- Sr2AsPF2 (Pm): PBEsol+D3(BJ) (remark: doubtful: it includes the strain energy of another functional's geometry) energy of mixing from SrAsF and SrPF in the Cmcm structure 9.126 meV/atom
- Si3Ge2Sn(100) surface (I-4m2), H-terminated 4.0 Å slab: DFT (PBEsol) electron affinity 3.3 eV
- RhNiSi4 (R-3m): DFT (PBEsol) lowest optical phonon at the zone centre (negative if imaginary) 83.89 cm⁻¹
- PdNiAu6(100) surface (I4/mmm), 4.0 Å thick film: DFT (PBEsol) net magnetic moment 0.1 μB/atom
- Mo3S5Te (Cm), ultrathin sheet, 1-layer: r²SCAN-L (remark: doubtful) electron affinity 3.7 eV
- ScRu4Sn6 (I-42m), (001) surface, 9.8 Å film: r²SCAN+D3(BJ) work function 4.8 eV
- Ca3Pd2Au (P4/mmm): DFT-LDA (remark: doubtful) density of states within about 0.2 eV of the Fermi level 0.411 states/eV per atom
- Pd2NiSn4 (R-3m): DFT (PBEsol) density of states within about 0.4 eV of the Fermi level 0.382 states/eV per atom
- Ru3GaAl2(010) surface (Cmmm), 19.0 Å thick film: HSE03 calculated band gap 0.0 eV
- MnNi6Ga (P4/mmm): DFT (PBEsol) density of states within about 0.4 eV of the Fermi level 1.076 states/eV per atom, spin polarisation near the Fermi level 5.13 %, largest spin moment on one atom 2.994 μB
- W2RhCo (I4/mmm): HISS density of states within about 0.4 eV of the Fermi level 0.363 states/eV per atom
- La2GaSi3 (Fmmm), substitutional potassium on the lanthanum site (KLa) (next to 4 Ga and 8 Si), with 12.5% potassium: HSE06 hybrid DFT density of states within about 0.4 eV of the Fermi level 0.419 states/eV per atom
- Ca2AgCu2 (C2/c), (010) surface, 8.4 Å film: HSE06 hybrid DFT calculated band gap 0.0 eV
- HfSSe (C2/c): DFT-LDA (remark: doubtful) mean electron effective mass 0.48 m_e
- Pb4AsI5 (C2/m): LAK (remark: doubtful: it includes the strain energy of another functional's geometry) formation energy -0.8 eV/atom
- InAl6P4As3 (R3m), Si substituting for P (site 3 of 4), 1 in 12: r2SCAN meta-GGA lattice constant a 3.979 Å, lattice constant c 68.45 Å, mean distance from the doped site to its 4 nearest neighbours 2.467 Å, change in volume per atom 0.498 %
- ZrTi2TaN4 (P2/m), substitutional lead on the zirconium site (PbZr), on 1 of 4 sublattice sites: HSE06 hybrid DFT density of states within about 0.4 eV of the Fermi level 0.320 states/eV per atom
- BaPtBi(11-20) surface (P6_3/mmc), 7.0 Å thick film: r2SCAN meta-GGA surface energy 0.8 J/m2
- La6Hf2Sc (Immm): DFT (PBEsol) calculated band gap 0.0 eV
- Ir5Rh4 (I4/mmm), (100) surface, 4.0 Å film: HISS (remark: doubtful: it includes the strain energy of another functional's geometry) surface energy 2.8 J/m2
- HfZr3O8 (C222), substitutional niobium on the zirconium site (NbZr) (site 1 of 2), on 1 of 12 sublattice sites: r²SCAN+D3(BJ)-ATM net spin moment of the cell 1 μB, largest spin moment on one atom 0.539 μB
- InAlN2 (P3m1): r2SCAN meta-GGA lattice constant a 3.309 Å, lattice constant c 5.457 Å
- LuScMn3FeC4 (C2): r2SCAN meta-GGA density 7.555 g/cm³, mean distance to the nearest neighbour 1.986 Å, lattice constant a 6.137 Å, lattice constant b 8.645 Å, lattice constant c 5.072 Å, β of the conventional cell 127.0 °
- Zr2VTe6 (C2/m): r²SCAN+D3(BJ) density of states within about 0.2 eV of the Fermi level 0.409 states/eV per atom, spin polarisation near the Fermi level 50.99 %, largest spin moment on one atom 1.934 μB